DFT results

Formula  Space group  System  Functional  Remark  Result
orthorhombic Cu1 Mg1 O2  Cmme  -3% strain applied along the [010] axis  rev-vdW-DF2  -  DOS within ~0.2 eV of EF 0.246 states/eV per atom
Ti2Ru3Al  P4/mmm  -  PBEsol  -  DOS within ~0.2 eV of EF 0.437 states/eV per atom
tetragonal Al2 Au4 Sc1 Ti1  P4/mmm  -  PBEsol  -  DOS within ~0.2 eV of EF 0.344 states/eV per atom
orthorhombic Rb1 Te3 V1  C222_1  -  TM  -  DOS within ~0.2 eV of EF 0.271 states/eV per atom
ScRhCuAl  F-43m  -  LAK  -  DOS within ~0.2 eV of EF 0.537 states/eV per atom; mean carrier speed at the Fermi energy 5.473 10⁵ m/s
monoclinic Al2 Ca6 O1  C2/m  -  r²SCAN-L  -  DOS within ~0.2 eV of EF 0.831 states/eV per atom
orthorhombic Ba1 N3 Ti2  Immm  lattice parameters set to CaTi2N3 values  HSE06  -  DOS within ~0.2 eV of EF 0.218 states/eV per atom
Ni2AuSi  P4/mmm  on the lattice of Ni2AuGa  HISS  doubtful  DOS within ~0.2 eV of EF 0.389 states/eV per atom; maximum local spin moment 0.067 μB